First-principles data

a-InGaZnO4, O atom (bonded to 2 In and 1 Ga; 2.61 Å from the defect) at interstitial H (charge +1; as a hydroxyl; nearest metals Ga at 2.5 Å, In at 2.6 Å, In at 2.8 Å, Zn at 2.8 Å and Ga at 2.8 Å)
functional: LAK on r2SCAN geometries
remark: such values missed their lab check; a learned potential made the glass
C_Q(¹⁷O): 4.81 MHz

W at the Σ17 (530)/[001] STGB of body-centered cubic Mo, preferred segregation site, areal solute density 1/0.87 nm⁻²
functional: r²SCAN
minimum W-Mo distance from the solute: 2.67 Å
W solute charge from Bader analysis: -0.16 e
W solute Voronoi volume: 16.1 Å3

XeF2 on Si(100)-(2×1) with each dimer atom capped by a single Cl, coverage 0.85 per nm², reacted: split into Xe (unbound) and 2 × F (on Si), 2 Xe-F bonds opened
functional: HSE06-D3//r2SCAN+rVV10
remark: not checked against measurements; other products may be lower
reactive adsorption energy from the gas (negative if exothermic): -6.26 eV

wurtzite ZnO (P6_3mc, hexagonal), Ni_Zn defect, charge +1, spin 3/2, about C3v symmetry, nucleus: Zn with 4 O at 1.96 to 2.03 Å, 3.22 Å from the atom with the most spin, mean of 3 alike
functional: HSE06
remark: the isotropic part lacks core polarization
isotropic part of the zinc-67 hyperfine coupling: -0.92 MHz
⁶⁷Zn dipolar hyperfine coupling T (A∥ = a_iso + 2T): 0.24 MHz

near-interfacial oxygen vacancy in the Al2O3/Al0.25Ga0.75N(0001) system, 1.1 Å into the amorphous Al2O3 from interface 2, the N face, (000-1), of Al0.25Ga0.75N against Al2O3, total charge +1, reaction: H in the O vacancy → the vacancy + H on a nearby anion
functional: HISS + transition-state theory with a kT/h prefactor
remark: one path at one site in one model; the products have a lower arrangement; not checked against measurements
log10(k_reverse [s⁻¹]) at 125 °C, incl. ZPE: 1.0
log10(k_reverse [s⁻¹]) at 400 °C, incl. ZPE: 6.1

rhombohedral YOF (R-3m, rhombohedral), Si_O defect
functional: DD-RSH-CAM
remark: this charge state isn't settled
shortest Si–Y bond length, q = -4: 2.56 Å
off-center distance of the Si dopant, charge state -4: 0.66 Å

(0001)-oriented α-Al2O3 with a hydroxylated surface, 15.3 bridge-bonded OH per nm², reaction O-H* + SiMe3(NEt2) → O-SiMe3* + HNEt2 (first ligand exchange), 1.37 nm² surface cell
functional: r2SCAN+rVV10
difference in zero-point energy between the transition state and the adsorbed state: -0.01 eV
ΔZPE of the transition state relative to the separated reactants: -0.02 eV
zero-point vibrational energy (ZPVE) correction to the adsorption energy of the reactant before it reacts: -0.01 eV
zero-point energy correction to the reaction energy from the separated reactants to the separated products: 0.01 eV

La-substituted wurtzite AlN (8.33% of all cation sites) with substitution limited to every second c-plane cation layer, unstrained Al44La4N48 supercell
functional: PBEsol
remark: the same calculation in r2SCAN+rVV10 missed its lab check
ε∞ perpendicular to c: 5.13
ε∞ parallel to c: 5.21

the reaction CH3NH2* → CH3NH* + H* on Ru/Si-terminated CsCl-type RuSi(110)
functional: RPBE//rev-vdW-DF2
Ea from the adsorbed reactant: 1.31 eV
TS energy vs. gas-phase reactant: 0.80 eV

clean TiN(100), diethylzinc adsorbed, 1.16 nm² supercell
functional: r2SCAN+rVV10
change in the cell's dipole moment on adsorption (positive if its positive end points outward): -0.18 e Å
Φ(with adsorbate) − Φ(without adsorbate): 0.26 eV
zero-point vibrational energy correction to E_ads: 0.01 eV
entropy change upon adsorption within the harmonic approximation, T = 250 °C, p = 1 bar: -176 J/(mol K)

diffusion of the Si self-interstitial along the metastable form of the coincidence interface of Si-terminated NiSi2(111) with N-terminated TiN(111), matched at 7:12 surface cells, rotated by 10.9°, TiN strained by -2.8% and -2.8%
functional: r²SCAN
remark: this method missed its lab check; an idealized interface; a path might leave an antisite behind; the clean interface may be only metastable
migration barrier Em, [-101] direction: 1.41 eV
migration barrier Em, [1-21] direction: 1.41 eV

excess chlorine atom in a-Ti37Al27C36, in one cell, at the highest saddle of the easiest endless path, with nearby atoms Al 2.13, Al 2.28, Ti 2.35 Å away, without zero-point energy
functional: PBEsol on rescaled r2SCAN geometries
remark: not checked against measurements; for H in metallic glasses such barriers are mostly above the measured ones; a learned potential made the glass
Ea,perm (per atom, vs. Cl2 gas): 1.61 eV
activation barrier for diffusion: 2.82 eV

gas-phase reaction TiEt(OMe)3 → TiEt(OMe)2 + OMe
functional: r2SCAN-D4//PBE0-D3(BJ)
remark: not checked against measurements
DH_298 (bond dissociation enthalpy): 429.3 kJ/mol

bare Cu(111), Zr atom (bonded to 4 Cl, and to 5 Cu of the surface) of intact adsorbed ZrCl4, coverage 1.14 per nm²
functional: r2SCAN+rVV10
minimum bond distance r_min(Zr–Cl): 2.47 Å
d_max(Zr–Cl): 2.48 Å
minimum adsorbate–substrate bond length d(Zr–Cu): 2.43 Å
longest adsorbate–surface Zr–Cu bond: 3.26 Å
height h above the top non-H atom of the adsorbate-free slab: 2.2 Å

Ga-doped monoclinic Hf0.5Zr0.5O2 (P21/c) with Ga on 12.5% of cation sites and charge-compensating vacancies on 3.12% of O sites, fully relaxed, single Hf14Zr14Ga4O62 SQS
functional: HSE06 on r2SCAN+rVV10 geometries
remark: not checked against measurements
calculated energy gap (counting any defect levels): 5.32 eV

Li4Ba3Bi4 (Immm, orthorhombic), crystal structure from r²SCAN, cell edges a, b, c in order of increasing length
functional: r²SCAN
remark: without dispersion, so weakly bound layers or chains may lie too far apart
resistivity–mean free path product for transport along a, constant-λ approximation: 142 ×10⁻¹⁶ Ω m²
ρ₀λ product along b (constant mean free path approximation): 66.1 ×10⁻¹⁶ Ω m²
ρ₀λ product along c (constant mean free path approximation): 610 ×10⁻¹⁶ Ω m²
resistivity scaling figure of merit ρλ (constant-λ approximation, from orientation-averaged σ): 126 ×10⁻¹⁶ Ω m²